## a-InGaZnO4 (low density, 5.53 g/cc), O atom (bonded to 2 In and 1 Zn at 1.97 to 2.15 Å), quenched sample no. 1, free of defects
DFT-r2SCAN results
remark: such values missed their lab check; a learned potential made the glass
¹⁷O QCC (C_Q): 5.77 MHz
η_Q: 0.32